First-principles data

r2SCAN+rVV10 predicts that a neutral missing carbon atom in CrTiC (R3m) (36-atom cell, from the pure elements) has a defect formation energy of 2.02 eV. HSE06 predicts that a zinc-for-cadmium substitution (site 4 of 4) in Hg<sub>2</sub>Cd<sub>4</sub>Se<sub>5</sub>Te (P3m1) (1 in 16) has a calculated widest gap near the Fermi level of 0.401 eV and a calculated gap between filled and empty levels of 0.401 eV. HSE06 predicts that GaBaNaF<sub>6</sub> (P312) has a calculated widest gap near the Fermi level of 8.432 eV and a calculated gap between filled and empty levels of 8.432 eV. LDA gives the (10-11) surface of Ni3Ge2 (R-3m) (8.3 Å film) a work function of 4.63 eV. HSE06 gives Pt<sub>4</sub>Rh<sub>3</sub>Ru<sub>2</sub> (100) (C2/m) (16.4 Å film) a work function of 5.01 eV. HSE06 gives the (100) surface of Au2Cu13 (P-1) (10.7 Å film) a density of states within about 0.2 eV of the Fermi level of 0.203 states/eV per atom. r2SCAN gives a silicon-for-germanium substitution (site 2 of 3) in Ni<sub>3</sub>AgY<sub>2</sub>Ge<sub>4</sub> (C222) (1 in 12) (remark: doubtful: it includes the strain energy of another functional's geometry) a substitution energy of -0.34 eV. HISS predicts that TaTi<sub>2</sub>Hf<sub>3</sub>N<sub>6</sub> (C2/m) has a density of states within about 0.4 eV of the Fermi level of 0.309 states/eV per atom.